[r²SCAN] Rh4IrPt3 (No. 12): mean imaginary part of the interband dielectric function from 800 to 2500 nm = 78
[r2SCAN+U] K3UGe2O8 (No. 164): dNN(Ge–O) = 1.67 angstrom, dNN(U–O) = 2.14 angstrom, dNN(K–O) = 2.46 angstrom
[r2SCAN+rVV10] LiTlAg2Br6 (R3): electron band mass = 0.43 mₑ
[r2SCAN+rVV10] C12H10Cl3P (C2/c): energy above the hull (EAH) = 151 meV per atom, atomization energy per atom = 4.86 eV per atom, mass per unit volume = 1.62 g/cm³
[r2SCAN shifted to the HSE06 gap] lacunar spinel AlMo4S8 (No. 216): refractive index in the long-wavelength limit = 3.30, high-frequency dielectric constant = 10.9, index of refraction n for 589 nm light = 3.54, direct optical absorption onset E_onset at 1 μm⁻¹ = 1.11 eV, calculated absorption onset relative to the band gap = 0.11 eV, direct optical absorption onset E_onset at 10 μm⁻¹ = 1.35 eV
[r2SCAN+rVV10] C18H13ClN2O2 (P-1): electron occupation of the 2p subshell per carbon atom = 2.7, DOS-weighted average of E − E_VBM over occupied C 2p states = -4.99 eV, electron occupation of the 1s subshell per hydrogen atom = 0.6, DOS-weighted average of E − E_VBM over occupied H 1s states = -5.82 eV, electron occupation of the 2p subshell per oxygen atom = 4.8, DOS-weighted average of E − E_VBM over occupied O 2p states = -3.37 eV
[r²SCAN] SrCo2SbN (No. 63): 11 component of the elastic stiffness tensor in Voigt notation = 121 GPa, 12 component of the elastic stiffness tensor in Voigt notation = 12.1 GPa, 13 component of the elastic stiffness tensor in Voigt notation = 54.3 GPa, 22 component of the elastic stiffness tensor in Voigt notation = 124 GPa, 23 component of the elastic stiffness tensor in Voigt notation = 35.8 GPa, 33 component of the elastic stiffness tensor in Voigt notation = 148 GPa
[r2SCAN+rVV10] K3SbS3 (No. 198): energy separation between the two highest valence bands = 0.00 eV
[r2SCAN+U shifted to the HSE06 gap] SnV3O8 (No. 1): refractive index n for 589 nm light polarised at 17° to the c axis = 2.62, refractive index at 589 nm in a direction 16° from the b axis = 2.94, real part of the refractive index at 589 nm with the electric field 20° off the a axis = 3.08
[r2SCAN+rVV10] BiNiTe (No. 156): width of the hyperbolic frequency range = 0.00 eV, mean imaginary part of the interband dielectric function from 800 to 2500 nm = 29
[r2SCAN+rVV10 shifted to the HSE06 gap] TlLaTiO4 (No. 129): refractive index in the long-wavelength limit = 2.32, high-frequency dielectric constant = 5.39, index of refraction n for 589 nm light = 2.43, long-wavelength refractive-index anisotropy = 0.016, optical birefringence at 589 nm = 0.002, reciprocal dispersive power = 16
[HSE06] Tl3CdMn2F9 (No. 164): magnitude of the largest Mn magnetic moment within atomic spheres = 4.26 Bohr magnetons
[r²SCAN] Hf5Pd9P7 (No. 38): electron occupation of the 5d subshell per hafnium atom = 3.1, occupied Hf 5d band center relative to the Fermi level = -3.48 eV, electron occupation of the 4d subshell per palladium atom = 9.2, occupied Pd 4d band center relative to the Fermi level = -3.73 eV, electron occupation of the 3p subshell per phosphorus atom = 3.7, occupied P 3p band center relative to the Fermi level = -4.80 eV
[r2SCAN+rVV10] C18H11BF5NO (No. 2): absolute value of eQV_zz/h at the oxygen nucleus = 8.54 MHz, highest pure quadrupole resonance frequency of oxygen = 2.56 MHz, electric field gradient (EFG) Vzz at nitrogen nuclei = 4.04 ×10²¹ V/m², EFG asymmetry parameter η at the N site = 0.16, absolute value of eQV_zz/h at the nitrogen nucleus = 1.99 MHz, highest pure quadrupole resonance frequency of nitrogen = 1.57 MHz
[HSE06] K3YU2O9 (P-3m1): calculated band gap Eg = 3.82 eV
[r²SCAN] YRuAl3 (No. 221): Drude plasma frequency = 3.76 eV, r.m.s. Fermi speed = 5.26 ×10⁵ m/s, figure of merit ρ0λ = 19.0 ×10⁻¹⁶ Ω m²
[r²SCAN] Sc5Ni2Au (No. 140): Drude plasma frequency = 1.87 eV, r.m.s. Fermi speed = 1.67 ×10⁵ m/s, figure of merit ρ0λ = 26.3 ×10⁻¹⁶ Ω m², min. plasma freq. = 1.72 eV, highest plasma frequency ωp in any direction = 2.15 eV, product of resistivity and electron mean free path along the most favourable axis = 21.1 ×10⁻¹⁶ Ω m²
[r²SCAN] Y2NiRu (Fm-3m): wavelength of the reflectance dip = 450 nm, reflectance R(λ_dip) = 41 %
[r²SCAN] Ti5Ru4Pd (No. 123): dNN(Ti–Ru) = 2.63 angstrom, dNN(Ti–Pd) = 2.72 angstrom
[r²SCAN] Pd2Cu2Ag7 (No. 12): real relative permittivity (n² − k²) at 633 nm = -8.2, ε2 at 633 nm = 11
[r²SCAN] In14Sn5S26 (No. 8), 119Sn Mössbauer resonance: ⟨δ⟩ relative to CaSnO3 or SnO2 = 3.78 mm/s
[r2SCAN+rVV10] RbRhAs (No. 129): electric field gradient (EFG) Vzz at rubidium nuclei = -4.19 ×10²¹ V/m², EFG asymmetry parameter η at the Rb site = 0.00, absolute value of eQV_zz/h at the rubidium nucleus = 13.5 MHz, highest pure quadrupole resonance frequency of rubidium = 6.76 MHz, electric field gradient (EFG) Vzz at rhodium nuclei = 0.77 ×10²¹ V/m², EFG asymmetry parameter η at the Rh site = 0.00
[r²SCAN] CaIn2Ge2 (No. 164): electron occupation of the 4p subshell per germanium atom = 3.3, occupied Ge 4p band center relative to the Fermi level = -2.78 eV
[r²SCAN] FeRhPt2 (P4/mmm): on-site magnetic moment m_Fe = 3.33 Bohr magnetons, on-site magnetic moment m_Rh = 1.01 Bohr magnetons, on-site magnetic moment m_Pt = 0.45 Bohr magnetons